According to rev-vdW-DF2 on r2SCAN+rVV10 geometries, the reaction Al-O + H2 → Al-H + H-O of one molecule with one Al-O bond in amorphous LaAlO3 (at one 1.76 Å bond picked for a low transition state, with the attacked Al bonded to 4 O, and the leaving O to 1 Al and 3 La at angles of 84°, 123° and 131° to the bond) (remark: the same calculation in r2SCAN+rVV10 missed its lab check on reaction energies; a learned potential made the glass; other bonds change too; the search is unsure in glasses with a metal; the attacked bond doesn't fully break) has a net reaction energy E_rxn (reference: molecule in vacuum and empty glass matrix, negative values favorable) of 0.47 eV. According to r2SCAN+rVV10//rev-vdW-DF2, the surface reaction CH3N(CH3)CH2CH(O)N(CH3)CH3_ads → CH3N(CH3)CH2CHN(CH3)CH3_ads + O_ads on single-crystal Co(0001) (remark: not checked against measurements) has a reaction energy at infinite separation of the adsorbed species of -0.21 eV. At the HSE06-D3(BJ)//r2SCAN+rVV10 with a ωB97M-V cluster correction level, the reaction Ga-O-H* + SiMe3(NMe2) → Ga-O-SiMe3* + HNMe2 (next cycle's ligand exchange; following O-H* + GaMe3 → O-GaMe2* + CH4 and then O-GaMe2* + H2O → O-GaMe(OH)* + CH4 and then O-GaMe(OH)* + H2O → O-Ga(OH)2* + CH4; the grafted Ga is bonded to one O and one OH of the surface) on α-cristobalite SiO2(101) at a hydroxyl coverage of 4.9 nm⁻² (one OH per silanol Si) (1.63 nm² cell) (remark: not checked against measurements; the starting surface has a lower form) shows a ΔE_rxn (separated reactants → separated products) of -0.75 eV, a relative energy of the adsorbed product state before desorption (separated reactants = 0) of -1.17 eV and a volatile by-product desorption energy of 0.41 eV. At the rev-vdW-DF2 level, CH3CH2I* → C2H5* + I* on acac-precovered Mo(110) (2.3 acac/nm²) (1.75 nm² cell, acac: acetylacetonate) (remark: not checked against measurements; the layer rearranges into a higher form than its reference, and a lower one may exist; the layer has a lower arrangement that the search missed) shows a reaction energy at infinite separation of the adsorbed species of -2.06 eV. According to r2SCAN+rVV10//rev-vdW-DF2, the decomposition step of surface-bound cyclic CH2CH2CH2CHCH to cyclic CH2CH2CHCHCH plus adsorbed H on Rh(100) (remark: not checked against measurements) has a reaction energy at infinite separation of the adsorbed species of -0.42 eV. At the RPBE//r2SCAN+rVV10 level, the ligand transfer F* + BI3 → I* + BFI2, which hands I to a top Al atom (originally bonded to 3 O and 3 F) on fluorinated alpha-Al2O3(0001), 15.3 F/nm² (1.37 nm² cell) (remark: not checked against measurements; a surface atom is also pulled from its site) shows a reaction energy with products still adsorbed, relative to the separated reactants of 1.70 eV. At the r2SCAN+rVV10//rev-vdW-DF2 level, the OCHCH2CO + O → OCCH2CO + OH reaction with all species adsorbed on Ir(100) (remark: not checked against measurements) shows a reaction energy at infinite separation of the adsorbed species of -0.68 eV. At the RPBE//r2SCAN+rVV10 level, the etch step (*Ge)2(*GeI)GeI + Br(g) → (*Ge)2GeIBr + *GeI• (Br• breaking the Ge-Ge dimer bond) on Ge(100)-(2×1):I with one I on each dimer atom (1.28 nm² cell) (remark: not checked against measurements; its electronic state is in doubt; other bonds change too; without the halogen atom's spin-orbit coupling) shows a reaction energy from the separated reactants to the product, at the best site found of -0.44 eV.